compound, space group, functional, remark, result
K2SmBiSe4, P2/m, HSE06, 4f levels left out, calculated band gap 2.51 eV
Y2CoSn4, Amm2, r2SCAN, -, Co spin moment magnitude (with SOC) 0.45 Bohr magnetons
RbAmSe2, R-3m, r²SCAN+rVV10, -, shortest Am–Se bond length 2.94 angstrom; shortest Rb–Se bond length 3.44 angstrom
AgCuPtO4, Imma, r²SCAN+U, -, plasma frequency 1.50 eV; root mean square (RMS) electron velocity on the Fermi surface 1.96 ×10⁵ m/s; resistivity–mean free path product (ρλ) 44.9 ×10⁻¹⁶ Ω m²; smallest principal plasma frequency 1.06 eV; plasma frequency along the direction where it is highest 1.82 eV; product of resistivity and electron mean free path along the most favourable axis 32.1 ×10⁻¹⁶ Ω m²
BaI2F8, I-4, r2SCAN, -, main component Vzz of the EFG tensor at I -229 ×10²¹ V/m²; EFG asymmetry (I) 0.01; I quadrupolar coupling magnitude 3812 MHz; highest nuclear quadrupole resonance frequency of iodine 1144 MHz
Ca5MgAg4, P4/mmm, r2SCAN, "metallic, and in good metals electrons carry most of the heat", B/G 2.50; compressional wave velocity 3.64 km s⁻¹; transverse sound velocity 1.86 km s⁻¹; Debye-averaged speed of sound 2.08 km s⁻¹; Debye temperature 208 K; theoretical minimum κL 0.46 W m⁻¹ K⁻¹
MoSb2O6, P-1, r2SCAN, -, mean atoms-in-molecules (AIM) charge on Mo 2.84 e; mean atoms-in-molecules (AIM) charge on Sb 2.03 e; mean atoms-in-molecules (AIM) charge on O -1.15 e
LiSH (lithium hydrosulfide), Ama2, HSE06, -, calculated minimum vertical gap between the valence and conduction bands 4.66 eV; calculated energy gap including spin-orbit interaction 4.66 eV
BaPd2Sb, Pmmn, r²SCAN+rVV10, -, PDOS(EF) of barium 5d orbitals per eV per atom of Ba 0.44; PDOS(EF) of palladium 4d orbitals per eV per atom of Pd 0.28; PDOS(EF) of antimony 5s orbitals per eV per atom of Sb 0.025; PDOS(EF) of antimony 5p orbitals per eV per atom of Sb 0.50
Hg2C2S3I4, P21/c, r²SCAN+rVV10 shifted to the HSE06 gap, -, "calculated absorption onset relative to the band gap 0.05 eV; direct-transition absorption onset at α = 10 × 10⁴ cm⁻¹ 2.68 eV; direct absorption coefficient at 589 nm 0.00 per μm; ideal solar cell efficiency η (thickness L = 0.5 μm, direct absorption) 11.0 %"
La2RuZnC, P4/mmm, r2SCAN, -, D(EF) 0.45 per eV per atom
CH5N7O3, C2/c, r²SCAN+rVV10, -, formation energy relative to the convex hull 483 meV atom⁻¹; cohesive energy per atom 3.98 eV per atom; ρ_calc 1.85 g cm⁻³
Sc3Pd12In, P4/mmm, r2SCAN, -, PDOS(EF) of scandium 3d orbitals per eV per atom of Sc 0.37; PDOS(EF) of palladium 4d orbitals per eV per atom of Pd 0.54; PDOS(EF) of indium 5s orbitals per eV per atom of In 0.14; PDOS(EF) of indium 5p orbitals per eV per atom of In 0.20
NaLuPo2, R-3m, r²SCAN+rVV10 shifted to the HSE06 gap, -, refractive index at 589 nm (E ⊥ c) 3.77; refractive index nc at 589 nm 3.11
Cu(NH3)2CO3, P21/c, r²SCAN+rVV10 shifted to the HSE06 gap, -, static refractive index n(0) 1.65; high-frequency dielectric constant ε∞ 2.74; n(589 nm) 1.68; long-wavelength Δn 0.164; birefringence (λ = 589 nm) 0.182; Abbe number Vd 37
Sr3Ni2In3, C2/m, r2SCAN, -, "ħω_p (intraband, unscreened) 3.87 eV; lowest bare plasma energy over all polarisations 2.89 eV; ħω of the lowest plasmon 10.59 eV; plasmonic figure of merit −ε′/ε″ at 633 nm 0.37; solar absorptivity of the opaque material 38 %; fraction of daylight transmitted by a 10-nm-thick film 37 %"